{"compound": "CaZrNb2B8", "space_group": "Immm", "method": "HSE", "cell volume per atom [Å^3/atom]": 10}